dissociation of NbFCl4 into NbCl4 and F in the gas phase by PBE0-D3(BJ)//ωB97X-D3(BJ) (remark: not checked against measurements) -> ΔE_diss(0 K) 4.41 eV
dissociation of SnH2(PH3) into SnH(PH3) and H in the gas phase by ωB97M-V//ωB97X-D3(BJ) (remark: not checked against measurements) -> ΔE_diss(0 K) 2.69 eV
reaction SiCl(NH3)(g) → SiCl(g) + NH3(g) by ωB97M-V//ωB97X-D3(BJ) (remark: not checked against measurements) -> ΔE_diss(0 K) 0.83 eV
dissociation of GeI2 into GeI and I in the gas phase by CCSD(T)//ωB97X-D3(BJ) (remark: not checked against measurements) -> ΔE_diss(0 K) 2.59 eV
the gas-phase dissociation SrH2 → SrH + H by B2GP-PLYP-D3(BJ)//ωB97X-D3(BJ) (remark: not checked against measurements) -> ΔE_diss(0 K) 2.26 eV
the gas-phase dissociation iPrNH2 → CH3CHNH2 + CH3, parent molecule: isopropylamine by ωB97M-V//ωB97X-D3(BJ) (remark: not checked against measurements) -> ΔE_diss(0 K) 3.48 eV
gas-phase dissociation BMeEt → BEt + CH3 by ωB97M-V//ωB97X-D3(BJ) (remark: not checked against measurements) -> ΔE_diss(0 K) 3.18 eV
gas-phase dissociation Mo(Me-amd) → Mo + Me-amd, Me-amd: N,N'-dimethylacetamidinato by ωB97M-V//ωB97X-D3(BJ) (remark: not checked against measurements) -> ΔE_diss(0 K) 2.69 eV
dissociation of AlCl2(NH2) into AlCl(NH2) and Cl in the gas phase by CCSD(T)//ωB97X-D3(BJ) (remark: not checked against measurements) -> ΔE_diss(0 K) 5.10 eV
Be + I dissociation channel of the isolated BeI molecule by B2GP-PLYP-D3(BJ)//ωB97X-D3(BJ) (remark: not checked against measurements) -> ΔE_diss(0 K) 2.38 eV
the gas-phase dissociation WO2(NEtMe)2 → WO2(NEtMe) + NEtMe by B2GP-PLYP-D3(BJ)//ωB97X-D3(BJ) (remark: not checked against measurements) -> ΔE_diss(0 K) 4.03 eV
dissociation of LuOF into LuO and F in the gas phase by B2GP-PLYP-D3(BJ)//ωB97X-D3(BJ) (remark: not checked against measurements) -> ΔE_diss(0 K) 5.63 eV
gas-phase dissociation Al(NMe2) → Al + NMe2 by ωB97M-V//ωB97X-D3(BJ) (remark: not checked against measurements) -> ΔE_diss(0 K) 3.80 eV
reaction CH2FCF3(g) → CF3(g) + CH2F(g), parent molecule: 1,1,1,2-tetrafluoroethane by r2SCAN-D4//ωB97X-D3(BJ) (remark: not checked against measurements) -> ΔE_diss(0 K) 3.79 eV
dissociation of CF3CH2OH into CF2CH2OH and F in the gas phase, parent molecule: 2,2,2-trifluoroethanol by B2GP-PLYP-D3(BJ)//ωB97X-D3(BJ) (remark: not checked against measurements) -> ΔE_diss(0 K) 5.32 eV
reaction W(CO)(N2)(g) → W(N2)(g) + CO(g) by ωB97M-V//ωB97X-D3(BJ) (remark: not checked against measurements; includes a large, rough spin-orbit shift; a ground state's spin is unsure) -> ΔE_diss(0 K) 0.95 eV
reaction CuCl(PF3)(g) → CuCl(g) + PF3(g) by r2SCAN-D4//ωB97X-D3(BJ) (remark: not checked against measurements) -> ΔE_diss(0 K) 1.98 eV
dissociation of COI2 into CI2 and O in the gas phase by CCSD(T)//ωB97X-D3(BJ) (remark: not checked against measurements) -> ΔE_diss(0 K) 7.22 eV
gas-phase dissociation V(iPr)Cl3 → VCl3 + iPr by PBE0-D3(BJ)//ωB97X-D3(BJ) (remark: not checked against measurements) -> ΔE_diss(0 K) 1.57 eV
dissociation of PbBr2 into PbBr and Br in the gas phase by B2GP-PLYP-D3(BJ)//ωB97X-D3(BJ) (remark: not checked against measurements) -> ΔE_diss(0 K) 2.93 eV
dissociation of PHF into PH and F in the gas phase by ωB97M-V//ωB97X-D3(BJ) (remark: not checked against measurements) -> ΔE_diss(0 K) 4.77 eV
gas-phase dissociation MoCp2Me → MoCp2 + CH3 by B2GP-PLYP-D3(BJ)//ωB97X-D3(BJ) (remark: not checked against measurements) -> ΔE_diss(0 K) 1.90 eV
dissociation of SF5Cl into SF4Cl and F in the gas phase by r2SCAN-D4//ωB97X-D3(BJ) (remark: not checked against measurements) -> ΔE_diss(0 K) 3.74 eV
the gas-phase dissociation PdOCl → PdO + Cl by B2GP-PLYP-D3(BJ)//ωB97X-D3(BJ) (remark: not checked against measurements) -> ΔE_diss(0 K) 3.08 eV